Simulation summary

- Ni3ZnGaGe in P-6m2: DFT (r2SCAN) volume 14 Å³ per atom
- WAl2O6 in P-31m: DFT (r2SCAN) electronic permittivity by r2SCAN 4.84
- NbTaO5 in Cm: PBE+D3 volume 14 Å³ per atom
- CaTaO4H in P2_1: DFT-PBEsol volume 11 Å³ per atom
- cadmium metastannate in Pnma: a calculation of effective masses (r2SCAN on HSE06's structure, without spin-orbit coupling) hole mass in the lightest direction 1.57 mₑ, hole mass in the heaviest direction 4.41 mₑ, holes' distance to the next band at their edge 0.21 eV, electrons' least distance to the next band, among the states near their edge 3.64 eV, holes' least distance to the next band, among the states near their edge 0.00 eV, distance from the electrons' edge to the other spin's 0.00 eV
- Ba(H2O2)2(O2) in C2/c: DFT (r2SCAN) electronic permittivity 2.99, lowest optical vibration at Γ -473 cm⁻¹, highest vibration at Γ, with the longitudinal shift 2987 cm⁻¹
- YAu3F6 in P-31m: DFT (r2SCAN) density 7.58 g/cm³, energy above competing phases 177 meV/atom, cohesive energy 4.05 eV/atom
- BeMgF4 in Cmcm: DFT (r2SCAN) formation energy -3.6 eV per atom
- Zr2Li5N4 in P-3m1: DFT (r2SCAN) least plasma energy over polarisations 0.97 eV, share of sunlight that a flat surface absorbs 67 %, transmittance of daylight through a film 200 nm thick 35 %
- ZnTcMo in I4mm: DFT (r2SCAN) formation energy 0.0 eV per atom
- In4SrBaP4 in P-3m1: DFT (r2SCAN) formation energy -0.8 eV per atom
- glaserite-type tripotassium sodium diselenate: r2SCAN+rVV10 magnetic moment 0.0 μB per atom
- Al2Be3Na2F14 in P2_1/m: r2SCAN+rVV10 lowest optical vibration at Γ -44 cm⁻¹, highest vibration at Γ, with the longitudinal shift 947 cm⁻¹
- LiC2O2 in C2/m: r2SCAN, of the electrons alone refractive index 1.664, birefringence 0.307
- La3Po4 in Cmmm: DFT (r2SCAN) density 7.22 g/cm³, energy above competing phases 17 meV/atom, cohesive energy 4.46 eV/atom, states at Fermi level 0.40 per eV per atom
- La2ScIn in P4/mmm: DFT (r2SCAN) volume 29 Å³ per atom
- Mo2CH in P6_3/mmc: DFT (r2SCAN) volume 10 Å³ per atom
- SnNa3 in Fm-3m: DFT (r2SCAN) volume 28 Å³ per atom
- cesium metaarsenite in P-4: DFT (r2SCAN) formation energy -1.6 eV per atom
- In5Sr9 in P4/mmm, wavelength: 555, thickness: 10: PBEsol, from the optical spectrum plasma energy of the free electrons 3.54 eV
- TiSe2O6 in P2_1/c: DFT (r2SCAN) (remark: with a line 100% as strong at 217 cm⁻¹) strongest Raman line between 120 and 400 cm⁻¹ 334 cm⁻¹
- HgPbS2 in P3m1: HSE06 with spin-orbit coupling excess of the least direct gap over the band gap with spin-orbit coupling in HSE06 0.07 eV, valley splitting of the valence edge in HSE06 0.000 meV
- Cs3CoF6 in Fm-3m: r2SCAN+U magnetic moment 0.0 μB per atom
- TaCaNaSe2S2 in Pnma: r2SCAN+rVV10 magnetic moment 0.0 μB per atom